Simulation summary

MnTcBr6 in P-31m; r²SCAN+U (remark: the magnetic order is undecided); maximum local moment m_max: 4.50 μ_B; magnetization: 0.09 T; min(E_non-FM) − E_FM: -57 meV per magnetic atom
CsMnHfF7 in Amm2; r²SCAN+U; maximum local moment m_max: 4.24 μ_B; magnetization: 0.00 T; min(E_non-FM) − E_FM: -8 meV per magnetic atom